Q: What does r²SCANh give for 4H-Ge (P63/mmc) (+3% shear strain between [11-20] and [1-100])?
A: The energy at which optical absorption first reaches 10 per micrometre is 2.139 eV, the Im(ñ) at 589 nm is 0.431, the index of refraction n for 193 nm light is 1.288 and the Im(ñ) at 193 nm is 2.962.
As measured, unstrained Ge (Fd-3m) has a refractive index of 3.98.

Q: What does SevenNet-l3i5 (machine-learned potential) give for Co2Cu7 (P-31m)?
A: The V/N is 11.5 Å3/atom.

Q: What does r2SCAN give for Hf2O5Ti (Cmc21) (under 6 GPa)?
A: The unit cell dimension a is 3.939 Å, the lattice parameter b is 10.34 Å, the lattice constant c is 10.35 Å, the density ρ is 7.643 g/cm^3, the avg. NN distance r_NN is 2.029 Å and the shortest Hf–neighbor distance in the first coordination shell is 1.980 Å.

Q: What does r2SCAN give for Al6TiW (C2/m)?
A: The density ρ is 5.409 g/cm^3, the avg. NN distance r_NN is 2.680 Å, the unit cell dimension a is 9.205 Å, the lattice parameter b is 3.777 Å, the lattice constant c is 7.627 Å and the β angle of the conventional unit cell is 114.3 degrees.